First-principles data

Within RPBE, W_3 cluster adsorbed on Cu(100) (unreacted with the surface) (remark: the same calculation in r2SCAN+rVV10 missed its lab check) is found to have an energy of the heaped or upright form less the flat-lying form of 1.23 eV.

Within HSE06 on r²SCAN geometries, a Zn atom (bonded to 3 O; to 4 O without the defect; 2.38 Å from the defect) at an O vacancy (charge +2; the missing O was bonded to 2 Ga and 2 Zn; nearest metals Zn at 2.4 Å, Ga at 2.4 Å, Zn at 2.5 Å, Ga at 3.0 Å and Zn at 3.1 Å) in amorphous mixed oxide of indium, gallium and zinc in the atomic proportions 1:3:6 (remark: such values missed their lab check; a learned potential made the glass) is found to have a ⁶⁷Zn C_Q of 62.0 MHz.

Within LAK ΔSCF on r²SCAN geometries, a hydroxyl's O at an O vacancy holding two H (charge +2) in a-In-Zn-O (cation ratio In:Zn = 1:3) (remark: a learned potential made the glass) is found to have an O 1s XPS BE shift variability between sites (1 SD, n = 4) of 0.13 eV.

the isolated neutral Ni–Tc diatomic system (lowest state found, impact parameter b = 0, vs. Ecm) was studied in scalar-relativistic PBE0 (remark: not checked against measurements), where its minimum approach distance at an energy of 1 eV equals 1.704 Å, its minimum approach distance at an energy of 3 eV equals 1.622 Å, its minimum approach distance at an energy of 10 eV equals 1.452 Å, its minimum approach distance at an energy of 30 eV equals 1.250 Å, its minimum approach distance at an energy of 100 eV equals 1.016 Å and its minimum approach distance at an energy of 300 eV equals 0.804 Å.

Within r²SCAN+rVV10, Gd-doped m-Hf₀.₅Zr₀.₅O₂ (P21/c), 6.25 cat% Gd, with 1.56% compensating O vacancies (epitaxial constraint: polar phase (001), biaxial strain 0%, orientation of lowest energy for this phase, 1 SQS, Hf₁₅Zr₁₅Gd₂O₆₃) is found to have a Born effective charge Z* of Gd (average) of 3.95 e, a Born effective charge Z* of Hf (average) of 5.14 e, a Born effective charge Z* of Zr (average) of 5.23 e and a Born effective charge Z* of O (average) of -2.59 e.

Within r²SCAN+rVV10, the SF₆/β-Si₃N₄(0001) adsorption system with site densities of 6.0 per nm² for NH₂ and 6.0 per nm² for NH (adsorbed as the whole molecule, 0.67 per square nanometre) (remark: not checked against measurements) is found to have an adsorption energy (negative if bound) of -0.26 eV.

Within DD-RSH-CAM, a Liᵢ center in h-BN (remark: a lower state may be missing; a further charge may be stable; this method missed its lab check) is found to have a highest thermodynamically stable charge state of 1 e and a lowest stable charge state of 0.00 e.

Within r²SCAN, Sn replacing Si at a full screw dislocation in Si (Fd3̄m, cubic) (Burgers vector 1/2⟨110⟩, line along ⟨110⟩, core structure: glide set, reconstructed with a double period, one defect per 15.4 Å of line) is found to have a nearest-neighbour distance of Sn in the bulk, charge state 0 of 2.53 Å, a Löwdin charge of Sn in the bulk, charge state 0 of 0.17 e and a ΔV_rel (bulk, q = 0) of 11.8 Å³.